Computed values

Formula; Space group; Case; Method; Result
YPt2Si; No. 62; (1 1 0) facet; r2SCAN; work function Φ 4.09 eV
Ag2InGaTe4; No. 82; -; r2SCAN; "r2SCAN-BTE κ_l ∥ a at 300 K 1.73 W/m·K; lattice thermal conductivity along the b axis at 300 K (BTE, r2SCAN) 1.73 W/m·K; lattice thermal conductivity κ_L in the c direction at 300 K from the phonon BTE with the r2SCAN functional 1.64 W/m·K; κ-weighted median phonon MFP (r2SCAN, BTE, 300 K) 106.4 nm; isotopically pure average lattice thermal conductivity at 300 K (r2SCAN, BTE) 1.70 W/m·K; r2SCAN BTE 4ph share of heat-carrying phonon scattering at T = 300 K 25.0 %"